Ir8Mg5CdSi2 (Amm2) by MACE-MPA-0 (machine-learned potential) → shear modulus (Hill average) 77.20 GPa, Young's modulus (Hill average) 204.4 GPa, highest zone-centre vibration of the computed cell 363.4 cm⁻¹, Poisson's ratio (Hill average) 0.324, longitudinal speed of sound in a polycrystal 4.766 km/s, transverse speed of sound in a polycrystal 2.433 km/s
Ta2Nb2N5 (Cm) by PET-MAD-S 1.6 (machine-learned potential) → shear modulus (Hill average) 131.0 GPa, Young's modulus (Hill average) 337.1 GPa, highest zone-centre vibration of the computed cell 610.4 cm⁻¹, energy of mixing from Ta4N5 and Nb4N5 in the I4/m structure -14.57 meV/atom, Poisson's ratio (Hill average) 0.287, longitudinal speed of sound in a polycrystal 6.570 km/s
Ni5SnAs2 (Immm) by PET-OMat-S (machine-learned potential) → shear modulus (Hill average) 52.92 GPa, Young's modulus (Hill average) 141.6 GPa, Poisson's ratio (Hill average) 0.338, longitudinal speed of sound in a polycrystal 5.049 km/s, transverse speed of sound in a polycrystal 2.498 km/s, elastic Debye temperature 348.4 K
LaCu2InGe (P4/nmm) by PET-OMAD-S (machine-learned potential) → shear modulus (Hill average) 39.85 GPa, Young's modulus (Hill average) 103.0 GPa, elastic constant C11 127.9 GPa, elastic constant C12 59.93 GPa, elastic constant C13 59.69 GPa, elastic constant C33 129.8 GPa
Ti2Rh5Si (Pbam) by SevenNet-l3i5 (machine-learned potential) → shear modulus (Hill average) 55.31 GPa, Young's modulus (Hill average) 152.1 GPa, Poisson's ratio (Hill average) 0.375
Pd5AuCu4 (Amm2) by SevenNet-0 (machine-learned potential) → shear modulus (Hill average) 28.93 GPa, Young's modulus (Hill average) 81.79 GPa, highest zone-centre vibration of the computed cell 193.6 cm⁻¹, Poisson's ratio (Hill average) 0.413, longitudinal speed of sound in a polycrystal 4.148 km/s, transverse speed of sound in a polycrystal 1.595 km/s
Ag2GaAlO4 (I-4) by MACE-MPA-0 (machine-learned potential) (remark: doubtful: the cell is unstable against strain in DFT) → shear modulus (Hill average) 17.10 GPa, Young's modulus (Hill average) 48.39 GPa, elastic constant C11 116.7 GPa, elastic constant C12 100.3 GPa, elastic constant C13 80.29 GPa, elastic constant C33 103.7 GPa
Ga8SeS7 (Cm) by PET-MAD-S 1.6+D3(BJ) (machine-learned potential) → shear modulus (Hill average) 22.12 GPa, Young's modulus (Hill average) 55.65 GPa, highest zone-centre vibration of the computed cell 376.3 cm⁻¹, energy of mixing from GaSe and GaS in the P-6m2 structure 3.625 meV/atom, Poisson's ratio (Hill average) 0.258
ScAlTe3 (R-3) by SevenNet-l3i5 (machine-learned potential) → shear modulus (Hill average) 16.96 GPa, Young's modulus (Hill average) 43.81 GPa, elastic constant C11 58.15 GPa, elastic constant C12 23.86 GPa, elastic constant C13 24.35 GPa, elastic constant C33 54.37 GPa
tetragonal diplatinum silicide by PET-OMat-S (machine-learned potential) → shear modulus (Hill average) 59.08 GPa, Young's modulus (Hill average) 161.7 GPa, elastic constant C11 279.6 GPa, elastic constant C12 196.1 GPa, elastic constant C13 169.7 GPa, elastic constant C33 236.2 GPa
orthorhombic indium(II) sulfide (Pnnm) by DFT (PBEsol) → shear modulus (Hill average) 19.85 GPa, Young's modulus (Hill average) 49.60 GPa, Poisson's ratio (Hill average) 0.249, longitudinal speed of sound in a polycrystal 3.357 km/s, transverse speed of sound in a polycrystal 1.940 km/s, elastic Debye temperature 225.1 K
Rb8SeSTe2 (P2/m) by DFT (PBEsol) → shear modulus (Hill average) 6.15 GPa, Young's modulus (Hill average) 16.18 GPa, highest zone-centre vibration of the computed cell 149.3 cm⁻¹, energy of mixing from Rb4SeTe and Rb4STe in the R-3m structure 0.573 meV/atom, Poisson's ratio (Hill average) 0.315, longitudinal speed of sound in a polycrystal 2.645 km/s
Mg2AlGa3O8 (R-3m) by HSE06 hybrid DFT → shear modulus (Hill average) 90.84 GPa, Young's modulus (Hill average) 235.3 GPa, energy of mixing from MgAl2O4 and MgGa2O4 in the Fd-3m structure 5.742 meV/atom, Poisson's ratio (Hill average) 0.295, longitudinal speed of sound in a polycrystal 8.045 km/s, transverse speed of sound in a polycrystal 4.338 km/s
CaSnSe2 (P4/mmm) by r2SCAN meta-GGA → shear modulus (Hill average) 30.43 GPa, Young's modulus (Hill average) 76.62 GPa, Poisson's ratio (Hill average) 0.259, longitudinal speed of sound in a polycrystal 4.370 km/s, transverse speed of sound in a polycrystal 2.492 km/s, elastic Debye temperature 275.4 K
La3Al3Ga (Imm2) by PET-MAD-S 1.6 (machine-learned potential) (remark: doubtful: it relaxed to a cell whose proportions differ from the given one's by over 8%) → shear modulus (Hill average) 21.94 GPa, Young's modulus (Hill average) 57.06 GPa, highest zone-centre vibration of the computed cell 312.3 cm⁻¹, energy of mixing from La3Ga4 and La3Al4 in the Immm structure -0.291 meV/atom, Poisson's ratio (Hill average) 0.300, longitudinal speed of sound in a polycrystal 3.912 km/s
Ti5ReMo2 (Pmm2) by PET-OMAD-S (machine-learned potential) → shear modulus (Hill average) 41.76 GPa, Young's modulus (Hill average) 114.1 GPa, highest zone-centre vibration of the computed cell 262.6 cm⁻¹, energy of mixing from Ti5Mo3 and Ti5Re3 in the Pmm2 structure -0.360 meV/atom, Poisson's ratio (Hill average) 0.366, longitudinal speed of sound in a polycrystal 4.914 km/s